Calculated properties

Q: What does HSE06 hybrid DFT give for Zn3CdSSe2Te (space group Ima2)?
A: The ρ is 5.180 g/cm^3, the mean nearest-neighbor separation is 2.469 Å, the unit-cell edge length a is 8.281 Å, the lattice constant b is 8.281 Å, the lattice constant c is 11.71 Å and the average distance from Cd to its 4 nearest neighbors is 2.645 Å.

Task: estimate the HSE06+D3 result for Bi4S2TeSeCl4 (space group Cm).
Answer: ρ 5.657 g/cm^3, mean nearest-neighbor separation 2.824 Å, unit-cell edge length a 26.18 Å, lattice constant b 4.098 Å, lattice constant c 7.096 Å and β (conventional cell) 105.7 deg

Task: estimate the r2SCAN meta-GGA result for Pb2Hf5ZrO14 (space group Pm).
Answer: ρ 8.475 g/cm^3, mean nearest-neighbor separation 2.034 Å, unit-cell edge length a 6.994 Å, lattice constant b 3.980 Å, lattice constant c 11.52 Å and β (conventional cell) 97.62 deg

Task: estimate the r2SCAN meta-GGA result for La2Ta4SiGe3C2 (space group I4mm).
Answer: ρ 9.757 g/cm^3, mean nearest-neighbor separation 2.387 Å, unit-cell edge length a 6.094 Å, lattice constant c 11.65 Å, average distance from Si to its 5 nearest neighbors 2.638 Å and average distance from Ge to its 5 nearest neighbors 2.692 Å

Task: estimate the r2SCAN meta-GGA result for Al8N4P2SbAs (space group Pm).
Answer: ρ 3.555 g/cm^3, mean nearest-neighbor separation 2.052 Å, unit-cell edge length a 5.919 Å, lattice constant b 3.387 Å, lattice constant c 12.53 Å and β (conventional cell) 99.52 deg

Q: What does r2SCAN+D3(BJ) give for Mg2SeCl2 (space group P-3m1)?
A: The ρ is 3.093 g/cm^3, the mean nearest-neighbor separation is 2.554 Å and the average distance from Se to its 6 nearest neighbors is 2.683 Å.

Q: What does r2SCAN meta-GGA give for Y3Mn4Sn4 (space group Immm)?
A: The ρ is 6.394 g/cm^3, the mean nearest-neighbor separation is 2.865 Å, the unit-cell edge length a is 4.477 Å, the lattice constant b is 7.511 Å, the lattice constant c is 14.85 Å and the average distance from Y to its 6 nearest neighbors is 3.239 Å.

Task: estimate the r2SCAN meta-GGA result for HfZrPd12In2 (space group I4/mmm).
Answer: ρ 11.56 g/cm^3, mean nearest-neighbor separation 2.806 Å, unit-cell edge length a 5.654 Å, lattice constant c 15.96 Å, average distance from Hf to its 12 nearest neighbors 2.807 Å and average distance from Zr to its 12 nearest neighbors 2.814 Å

Task: estimate the r2SCAN meta-GGA result for Mg2Pt2ZnIn (space group P-4m2).
Answer: ρ 8.663 g/cm^3, mean nearest-neighbor separation 2.669 Å, average distance from In to its 4 nearest neighbors 2.720 Å and average distance from Zn to its 4 nearest neighbors 2.643 Å

Q: What does r2SCAN meta-GGA give for Ba2LiAg3In3Ge (space group P-4m2)?
A: The ρ is 6.466 g/cm^3, the mean nearest-neighbor separation is 2.956 Å, the unit-cell edge length a is 4.845 Å, the lattice constant c is 11.18 Å, the average distance from In to its 4 nearest neighbors is 2.785 Å and the average distance from Ge to its 4 nearest neighbors is 2.805 Å.

Q: What does DFT (PBEsol) give for Mg3BeC4N8 (space group I222)?
A: The ρ is 1.985 g/cm^3, the mean nearest-neighbor separation is 1.417 Å, the unit-cell edge length a is 4.656 Å, the lattice constant b is 9.193 Å, the lattice constant c is 9.461 Å and the average distance from Be to its 4 nearest neighbors is 1.727 Å.

Task: estimate the r2SCAN meta-GGA result for BeZnGe2As4 (space group C2).
Answer: ρ 5.091 g/cm^3, mean nearest-neighbor separation 2.353 Å, unit-cell edge length a 7.832 Å, lattice constant b 11.04 Å, lattice constant c 12.39 Å and β (conventional cell) 108.4 deg

Q: What does DFT (PBEsol) give for In3Al6B2C (space group C2/m)?
A: The ρ is 4.344 g/cm^3, the mean nearest-neighbor separation is 2.262 Å, the unit-cell edge length a is 5.781 Å, the lattice constant b is 9.866 Å, the lattice constant c is 7.720 Å and the β (conventional cell) is 110.3 deg.

Task: estimate the DFT (PBEsol) result for ZrW2Cr2MoN6 (space group P312).
Answer: ρ 10.62 g/cm^3, mean nearest-neighbor separation 2.132 Å, unit-cell edge length a 4.910 Å, lattice constant c 5.563 Å, average distance from Mo to its 6 nearest neighbors 2.119 Å and average distance from Cr to its 6 nearest neighbors 2.155 Å

Task: estimate the r2SCAN meta-GGA result for Rh4CuNiAl6 (space group C2/m).
Answer: ρ 7.408 g/cm^3, mean nearest-neighbor separation 2.547 Å, unit-cell edge length a 8.399 Å, lattice constant b 5.895 Å, lattice constant c 6.766 Å and β (conventional cell) 111.4 deg

Q: What does r2SCAN meta-GGA give for AlGaSeSTe (space group Cc)?
A: The ρ is 4.066 g/cm^3, the mean nearest-neighbor separation is 2.376 Å, the unit-cell edge length a is 10.24 Å, the lattice constant b is 10.18 Å, the lattice constant c is 7.227 Å and the β (conventional cell) is 133.3 deg.